First-principles data

## a free-standing (100) film of 4 cation layers cut from antipolar orthorhombic (Pbca) HfO2, indexed on a 10.0 × 5.2 × 5.0 Å cell, bare
one-shot HSE06 on r²SCAN+rVV10 orbitals and geometries results
remark: not checked against measurements; it may have no barrier to the lower form; only metastable; the k-mesh can miss a band edge
E_vac − E_CBM(bulk) averaged over both faces: 2.56 eV

## bare Ru(0001) surface, surface Ru atom (bonded to H and 9 Ru, and to C of the adsorbate; 0.1 Å above the adsorbate-free surface's top heavy atom; one of 2 alike) beside the adsorbed product of the step Me* → CH2* + H* (earlier: Me is adsorbed alone), surface coverage 0.99 nm⁻²
PBEsol ΔSCF on r²SCAN+rVV10 geometries results
remark: the product may have lower forms
Ru 3d5/2 binding energy (referenced to the Fermi level, calibrated to one measured line): 279.80 eV
Ru 3d5/2 core-level shift with respect to the substrate line: -0.20 eV

## sinoite (disilicon dinitride oxide), substitutional Al impurity at the Si site (Al_{Si}), lowest-energy configuration for each charge state
DD-r²SCAN results
remark: not checked against measurements
lowest principal value of the elastic dipole tensor for q = -1, EF = E_VBM (positive = expansive): 5.7 eV
middle eigenvalue of the elastic dipole tensor, charge state -1, EF at the valence band maximum (positive for lattice expansion): 8.4 eV
most positive principal value of the elastic dipole tensor for charge state -1, Fermi level pinned at the VBM (positive for an expansive defect): 10.5 eV

## hexagonal gallium nitride, substitutional Hf impurity at the Ga site (Hf_{Ga}), q = +1
DFT (r2SCAN) results
remark: such values missed their lab check
average initial-state N 1s core-level shift (CLS, binding-energy scale) from pristine bulk for 3 atoms in the shell 2.0 Å from the defect center, lower in value of the shell's 2 environments: 0.37 eV
initial-state chemical shift of the nitrogen 1s binding energy, referenced to the perfect lattice, for the atom with the higher value of 2 distinct kinds lying 2.0 Å from the centre of the defect: 0.44 eV
N 1s XPS binding energy shift from the pristine host (initial-state approximation, one atom 3.1 Å away from the defect center): 0.58 eV